Task: estimate the PBEsol ΔSCF on HSE06 geometries result for a Si atom (bonded to 4 Si at 2.34 to 2.36 Å; 3.0 Å from the defect's centre; 6.5 Å into the Si from the interface) at interstitial H (charge +1; 7.0 Å into the Si from the interface) in a stack of SiO2/Si(001) stack (remark: atoms' shifts narrowly missed their lab check; one small model of the interface; the frozen core made Si's shifts 12% too large in test molecules).
Answer: ΔBE (Si 2p, same atom, with defect minus without) 0.37 eV, Si 2p binding-energy shift excluding final-state screening, vs. the same atom with no defect 0.38 eV and Si 2p ΔBE, final-state part (with defect minus without, same atom) -0.01 eV

Task: estimate the PBEsol ΔSCF on HSE06 geometries result for a Si atom (bonded to 3 O at 1.65 to 1.66 Å and 1 Si at 2.58 Å; 1.6 Å from the defect's centre; 5.2 Å into the amorphous SiO2 from the interface at the Si face (0001) of 4H-SiC) at an O vacancy (charge 0; 3.9 Å into the amorphous SiO2 from the interface at the Si face (0001) of 4H-SiC) in a stack of nitrided SiO2 on the (0001) and (000-1) faces of 4H-SiC (remark: atoms' shifts narrowly missed their lab check; one small model of the interface; the frozen core made Si's shifts 12% too large in test molecules).
Answer: ΔBE (Si 2p, same atom, with defect minus without) -0.86 eV, Si 2p binding-energy shift excluding final-state screening, vs. the same atom with no defect 0.00 eV and Si 2p ΔBE, final-state part (with defect minus without, same atom) -0.86 eV

Task: estimate the r2SCAN ΔSCF result for a Si-on-Hf antisite next to F incorporated on the O sublattice in hafnon (hafnium orthosilicate) (charge -1, atom: Si with 3 O at 1.83 to 1.96 Å, part of the defect) (remark: such values missed their lab check; the frozen core may make Si's shifts 10 to 20% too large).
Answer: change in silicon 2p binding energy from its perfect-crystal value -1.60 eV, initial-state contribution to the Si 2p core-level shift relative to the perfect crystal -1.66 eV and final-state contribution to the Si 2p core-level shift relative to the perfect crystal 0.06 eV